Crystal & Space group & Case & Method & Remark & Result \\
\hline
rhombohedral CuGeAsTe & R3m, rhombohedral & - & r²SCAN+rVV10 & - & G-modulus 21 GPa; modulus of elasticity in tension 58 GPa \\
orthorhombic AlTi$_2$O$_5$ & Cmcm, orthorhombic & - & r²SCAN+U & - & calculated min. direct gap 0.35 eV \\
monoclinic Ni$_2$CrS$_4$ & Cm, monoclinic & - & DFT-r2SCAN & - & volume 15.5 A^3/atom \\
tetragonal Sr$_{10}$MnRu$_4$O$_{20}$ & I4/mmm, tetragonal & - & DFT-r2SCAN & the magnetic order is undecided & largest atomic magnetic moment 2.70 μB; μ$_{0M}$ 0.00 T; modulus of the electron spin polarization P(E$_F$) 0.00 %; E(lowest non-FM order) − E(FM) -1 meV per magnetic atom \\
orthorhombic BaLa$_3$MgAlO$_8$ & Amm2, orthorhombic & - & DFT-HSE06 & - & net magnetization 0.00 μB per atom \\
hexagonal LiTcO$_4$·3H$_2$O & P6$_3$mc, hexagonal & - & the RPA on formation and cohesion (on r²SCAN's orbitals) & - & RPA cohesive energy 3.91 eV/atom; formation energy E$_f$ at the RPA level -1.275 eV/atom \\
orthorhombic Ca$_2$GaN & Cmcm, orthorhombic & - & DFT-r2SCAN & - & compression modulus 51 GPa \\
rhombohedral TlGe$_3$SbTe$_5$ & R3m, rhombohedral & - & r²SCAN+rVV10 & - & compression modulus 38 GPa \\
orthorhombic SrFeSbO$_5$ & Pbam, orthorhombic & - & r²SCAN+U & - & compression modulus 121 GPa \\
rhombohedral AlGeTe & R$\bar{3}$m, rhombohedral & - & r²SCAN+rVV10 & - & net magnetization 0.00 μB per atom \\
orthorhombic Sr$_4$CaCl$_{10}$ & Immm, orthorhombic & - & the RPA on formation and cohesion (on r²SCAN's orbitals) & - & RPA cohesive energy 4.11 eV/atom; formation energy E$_f$ at the RPA level -2.82 eV/atom \\
YZrFe4 & F-43m & (331) surface & DFT-r2SCAN & - & surface energy σ 2.04 J/m2 \\
NiAl3 & Pnma & (101) surface, no spin & DFT-r2SCAN & - & surface energy σ 1.40 J/m2 \\
Al2VS4 & P-3m1 & - & derived from the RPA on the spins' coupling (on r²SCAN+U's orbitals) & - & E$_{FM}$ − E$_{AFM}$ for the lowest antiparallel configuration (RPA) 74 meV per magnetic atom \\
cubic ZnTa$_2$N$_4$ & Fd$\bar{3}$m, cubic & - & DFT-HSE06 & - & volume 11.9 A^3/atom \\
tetragonal Eu$_2$Pd$_3$AuGa$_4$ & P$\bar{4}$m2, tetragonal & - & DFT-r2SCAN & the magnetic order is undecided & largest atomic magnetic moment 6.82 μB; μ$_{0M}$ 0.00 T; modulus of the electron spin polarization P(E$_F$) 0.00 %; E(lowest non-FM order) − E(FM) -1 meV per magnetic atom \\
monoclinic Mg$_3$FeO$_4$ & C2/m, monoclinic & - & r²SCAN+U & - & G-modulus 96 GPa; modulus of elasticity in tension 241 GPa \\
rhombohedral Mg$_3$Al$_2$Se$_6$ & R$\bar{3}$m, rhombohedral & - & diffusion Monte Carlo on cohesion (with LDA's fixed nodes) & - & E$_{coh}$ (DMC) 3.80 eV/atom \\
rhombohedral ZrNb$_3$C$_4$ & R$\bar{3}$m, rhombohedral & - & the RPA on the bulk modulus (on r²SCAN's orbitals) & - & bulk modulus K calculated within the RPA 294 GPa \\
CeO & Fm-3m & - & DFT-r2SCAN & - & volume 15.7 A^3/atom \\
orthorhombic Sm$_4$InSe$_2$ & Cmcm, orthorhombic & - & r²SCAN+rVV10 & - & formation energy -1.40 eV/atom \\
cubic Na$_2$Sn$_2$O$_3$ & I2$_1$3, cubic & - & r²SCAN+rVV10 & - & crystallographic density D$_x$ 4.89 g cm⁻³; energy relative to competing phases 138 meV/atom; energy of cohesion 4.09 eV/atom \\
tetragonal MnRu$_2$Al$_3$ & P4/mmm, tetragonal & - & the RPA on formation and cohesion (on r²SCAN's orbitals) & from α-Mn & formation energy E$_f$ at the RPA level -0.582 eV/atom \\
rhombohedral ErMg$_3$Ni$_8$ & R3m, rhombohedral & - & DFT-r2SCAN & 4f moments left out; the magnetic order is undecided & net magnetization 0.00 μB per atom \\
scheelite-type KTcO4 & I41/a & (112) surface & DFT-r2SCAN & - & surface energy σ 0.21 J/m2 \\
monoclinic TmCuMo$_2$O$_8$ & C2/c, monoclinic & - & DFT-r2SCAN & - & crystallographic density D$_x$ 6.76 g cm⁻³; energy relative to competing phases 3 meV/atom \\
monoclinic Ti$_5$NbO$_{12}$ & C2/m, monoclinic & - & DFT-r2SCAN & - & formation energy -3.23 eV/atom \\
cubic antiperovskite Sr$_3$AsN & - & - & DFT-HSE06 & - & calculated min. direct gap 1.24 eV \\
tetragonal BaAg$_2$SiTe$_4$ & I$\bar{4}$2m, tetragonal & - & the RPA on the volume (on r²SCAN's orbitals) & - & equilibrium volume V$_0$ within the random phase approximation (RPA) 31.64 A^3/atom \\
orthorhombic Gd$_3$RuO$_7$ & Cmc2$_1$, orthorhombic & - & DFT-r2SCAN & the magnetic order is undecided & net magnetization 0.64 μB per atom \\
orthorhombic NaCuS$_2$ & Pnnm, orthorhombic & - & DFT-r2SCAN & - & formation energy -0.64 eV/atom \\
orthorhombic Pd$_6$Au$_5$Ge & Immm, orthorhombic & (121) face & DFT-r2SCAN & - & surface energy σ 1.36 J/m2 \\